Calculated properties

According to r2SCAN meta-GGA, hexagonal TaCoOs (P6₃/mmc) has a net magnetic moment μ of 0.00 Bohr magnetons per atom.

According to the study of a defect (r2SCAN, against HSE06's band edges), a substitutional antimony impurity (Sb_Si) in open-framework silicon (Si24) has a defect formation energy for a midgap Fermi level, minimized over the allowed atomic chemical potentials of 0.64 eV and a defect formation energy E_f (most stable site, E_F at mid-gap, growth conditions favoring the defect) of 0.64 eV.

At the HSE06 hybrid DFT level, tetragonal Ba₂NbVO₆ (I4/mmm) shows an E_f of -3.00 eV atom⁻¹.

At the r2SCAN meta-GGA level, the (110) surface of orthorhombic MnCo₅Al₆ (Cmmm) shows a vacuum work function of 4.19 eV.

At the GGA-PBEsol level, triclinic AgGa₇Al₈Sb₁₆ (P1) shows a crystal density of 4.95 g/cc, an energy above the convex hull of competing phases of 41 meV per atom and an electronic density of states at the Fermi level N(E_F) of 0.27 per eV per atom.

At the r2SCAN meta-GGA level, monoclinic Cd₂₄Zn₇CrO₃₂ (Cm) (remark: the magnetic order is undecided) shows a net magnetic moment μ of 0.03 Bohr magnetons per atom.

According to r2SCAN meta-GGA, tetragonal Ti₃Ge₂ (P4/mbm) (spin polarisation off) has an E_f of -0.70 eV atom⁻¹.

At the r2SCAN meta-GGA level, Ca3AsP2 (P-62m) shows a V/N of 24.9 Å3/atom.

According to SCAN, H-type lanthanum disilicate (P1̄) has a crystal density of 5.12 g/cc. Experimentally, La2Si2O7 (type G (pseudo-orthorhombic, P21/n), P21/c) has a density of 4.71 g/cm³ (powder, X-ray density).

At the r2SCAN meta-GGA level, monoclinic Zr₂TiC₂ (C2/m) shows a net magnetic moment μ of 0.00 Bohr magnetons per atom.

At the r2SCAN+rVV10 level, Ga2SbAs (I-42d) shows a hydrogenic donor binding energy of 2.4 meV, an orbit radius of a donor electron in the hydrogenic model of 197.0 Å and an ε_static (point-charge screening) of 15.1.

According to r2SCAN meta-GGA, TmMn6Ga2Sn4 (P6/mmm) (remark: 4f moments left out) has a net magnetic moment μ of 0.00 Bohr magnetons per atom.

According to r2SCAN meta-GGA, D019 Ti3In (P63/mmc) has a crystal density of 5.96 g/cc, an energy above the convex hull of competing phases of 21 meV per atom, a cohesion energy of 4.28 eV atom⁻¹ and an electronic density of states at the Fermi level N(E_F) of 0.68 per eV per atom.

At the HSE06 hybrid DFT level, monoclinic ScSb₁₅O₂₄ (Pm) shows a calculated minimum direct energy gap of 3.37 eV.

At the r2SCAN+rVV10 level, the (113) surface of tetragonal Al₂SbP (P4̄m2) shows a surface energy per unit area of 0.90 J m⁻².

According to a learned potential, on slabs that it relaxed and DFT didn't, orthorhombic TiVC (Pnma) has a Wulff-averaged surface energy from slabs optimized by a machine learning interatomic potential without DFT relaxation of 3.03 J m⁻², a Wulff area fraction of the main facet family from slabs relaxed with a machine-learning potential but not with DFT of 21 %, a flatness of the Wulff polyhedron based on surface slabs relaxed only with a machine-learned force field of 1.167, an equilibrium morphology elongation (slabs optimised with an ML potential, not with DFT) of 1.01 and a sphericity Ψ of the Wulff construction from slabs optimized with a machine-learned interatomic potential and not with DFT of 0.96.

According to r2SCAN+rVV10, the (011̄2) surface of rhombohedral Ti₃N₂ (R3̄c) has a vacuum work function of 3.20 eV.

At the r2SCAN meta-GGA level, tetragonal LiMg₁₄AlO₁₆ (P4/mmm) shows an incompressibility of 166 GPa.

According to r2SCAN+rVV10, a neutral Ti vacancy in PbTi3O7 (P21/m) has a change in net spin moment caused by a single vacancy of 2 Bohr magnetons.

According to r2SCAN meta-GGA, the (311) surface of sulvanite Cu₃VS₄ (P4̄3m) (remark: may be polar) has a surface energy per unit area of 0.69 J m⁻².

According to RPBE, the (631) surface of tetragonal TaMo₈ (I4/mmm) (slab: large) has a RPBE-calculated hydrogen adsorption energy ΔE_H* of -0.82 eV.

According to r2SCAN+rVV10, an interstitial boron atom (Bᵢ) in trigonal Cd₅TeSe₄ (P3m1) (remark: may include the filling of a band, for that concentration alone) has a B binding energy (one added atom) of -3.70 eV.

According to r2SCAN meta-GGA, Zr6PtBi2 (P-62m) has a crystal density of 9.40 g/cc, an energy above the convex hull of competing phases of -55 meV per atom, a cohesion energy of 5.54 eV atom⁻¹ and an electronic density of states at the Fermi level N(E_F) of 0.63 per eV per atom.

At the r2SCAN meta-GGA level, Bi15ScO24 (Pm) shows an energy separation to the next conduction band at the CBM of 0.51 eV, a minimum VB1–VB2 splitting over states near the VBM of 0.01 eV, a smallest principal effective mass of holes of 2.71 mₑ, a m_h* along the heaviest direction of 4.55 mₑ, an abs(E_v↑ − E_v↓) of 0.00 eV and an energy separation to the next band at the valence band maximum of 0.05 eV.